First-principles data

Mg14CrSb (P-6m2), 121Sb Mössbauer spectrum
functional: r2SCAN
antimony isomer shift referenced to InSb: -0.95 mm/s
Sb quadrupole interaction eQV_zz: -2.19 mm/s
electric field gradient V_zz at Sb: 4.99 ×10²¹ V/m²
asymmetry parameter η of the Sb EFG tensor: 0.11

Sr2SnS4 (Pnma)
functional: r2SCAN+rVV10
bulk modulus: 38 GPa

cubic Ag3VS4 (No. 215)
functional: r2SCAN+rVV10
m_e*: 6.00 m_0

monoclinic ordered Rb1.5Li0.5PuO3 (No. 12)
functional: r2SCAN
m(Pu): 3.60 Bohr magnetons

triclinic AuCH5SBr3 (No. 1)
functional: r2SCAN+rVV10
V/N: 16.6 Å³/atom

monoclinic Y3Ni2Ge4 (No. 12)
functional: r2SCAN
formation energy from the elements: -0.83 eV/atom

monoclinic Na3NiGa2O6 (No. 12)
functional: r2SCAN+U
mean Bader atomic volume of sodium: 7.5 Å³
mean Bader atomic volume of nickel: 7.8 Å³
mean Bader atomic volume of gallium: 7.2 Å³
mean Bader atomic volume of oxygen: 12.7 Å³

rhombohedral YZr2Co9 (No. 166)
functional: r2SCAN + spin-orbit coupling
magnetocrystalline anisotropy constant: 1.21 MJ/m³
magnetocrystalline anisotropy (MCA): 0.14 meV per magnetic atom
μ₀H_K: 3.8 T
magnetic hardness parameter κ: 1.52
upper limit of the energy product: 131 kJ/m³
magnetization due to electron spin: 0.81 T

orthorhombic Cs3PO4 (No. 62)
functional: r2SCAN
electron effective mass along the b axis: 0.55 m_0
electron m* (∥ a): 0.63 m_0
electron effective mass along c: 0.67 m_0

tetragonal AcCdPO (No. 129)
functional: r2SCAN
6d orbital population per Ac atom (occupied states): 1.3
occupied Ac 6d band center relative to the valence band maximum: -3.48 eV
5f orbital population per Ac atom (occupied states): 0.5
occupied Ac 5f band center relative to the valence band maximum: -2.88 eV
4d orbital population per Cd atom (occupied states): 10
occupied Cd 4d band center relative to the valence band maximum: -8.86 eV

MoCoSi (Pnma)
functional: r2SCAN
formation energy from the elements: -0.41 eV/atom

tetragonal CdIn2CrCl6 (No. 87)
functional: r2SCAN+U+rVV10
formation energy from the elements: -1.17 eV/atom

trigonal LiAgPuBr6 (No. 163)
functional: r2SCAN+U
avg. Bader charge (Li): 0.91 e
avg. Bader charge (Ag): 0.60 e
avg. Bader charge (Pu): 2.09 e
avg. Bader charge (Br): -0.60 e

orthorhombic YMnCo (No. 74)
functional: r2SCAN
worst-axis ρ_0λ: 22.1 ×10⁻¹⁶ Ω m²
transport spin polarization: 15 %

Ag5GaSn (C2/c)
functional: r2SCAN
Fermi-level density of states: 0.27 per eV per atom

Tl3Sm3NpS8 (R-3m)
functional: r2SCAN+rVV10
remark: 4f levels left out
ΔE_hull: 31 meV per atom
mass density: 6.07 g/cm³
total magnetization excluding 4f moments: 0.00 μB per formula unit
formation energy E_f calculated with spin–orbit coupling (SOC): -1.686 eV/atom

Tl3Mg2SnF9 (P-3m1)
functional: r2SCAN shifted to the HSE06 gap
ordinary refractive index at 589 nm: 1.89
RI at 589 nm (along c): 1.86

tetragonal Li2ZnSiTe4 (No. 82)
functional: r2SCAN+rVV10
electric field gradient V_zz at Te: 46.9 ×10²¹ V/m²
asymmetry parameter η of the Te EFG tensor: 0.56

monoclinic C12H14Cl2N2O2 (No. 15)
functional: r2SCAN+rVV10
avg. Bader charge (C): 0.32 e
avg. Bader charge (H): 0.14 e
avg. Bader charge (O): -1.27 e
avg. Bader charge (N): -1.31 e
avg. Bader charge (Cl): -0.29 e

BaCaIr2N2 (P-4m2)
functional: r2SCAN
plasma energy: 5.37 eV
rms Fermi velocity ⟨v_F²⟩^(1/2): 8.46 ×10⁵ m/s
product of resistivity and mean free path: 14.9 ×10⁻¹⁶ Ω m²
lowest free-carrier plasma energy: 1.27 eV
ħω_p (max): 6.52 eV
ρλ product along the best axis: 10.3 ×10⁻¹⁶ Ω m²

BaRhSn (C2/m)
functional: r2SCAN
Fermi-level density of states: 0.42 per eV per atom

GdNiIn (P-62m)
functional: r2SCAN
relative change in magnetic moment per unit volumetric strain, (dM/M)/(dV/V): 0.13
hydrostatic bulk modulus: 89.4 GPa

Sr3Ni2Cu2Sb4 (P-3m1)
functional: r2SCAN+rVV10
mass density: 6.11 g/cm³

Cu3Al14S24 (Cm)
functional: r2SCAN
Cu–S nearest-neighbor distance: 2.18 angstrom
Al–S nearest-neighbor distance: 2.22 angstrom